Compound; System; Theory; Remark; Result
m-hafnium(IV) oxide; Si-Si pair (Si_{Hf}–Si_{Hf}), charge -1, spin 1/2, about C1 symmetry, nucleus: O with 1 Si at 1.68 Å and 2 Hf at 2.10 to 2.18 Å, 1.68 Å from the atom with the most spin; PBEsol on HSE06 geometries; this charge is never the stable one; "isotropic part of the ¹⁷O hyperfine tensor -46.8 MHz; A_dip(¹⁷O) (A∥ = A_iso + 2A_dip) -9.12 MHz; quadrupolar coupling constant χ of oxygen-17 -2.67 MHz; net spin within the atom's Voronoi cell 0.058 electrons"
bilayer of SnSSe (Se-Sn-S from the bottom) on SnSSe (S-Sn-Se from the bottom) sliding from AbC AbC to AbC BcA stacking; stacking listed bottom to top, anions in uppercase; rev-vdW-DF2; not checked against measurements; in-plane lattice parameter a constrained to the monolayer value 3.758 Å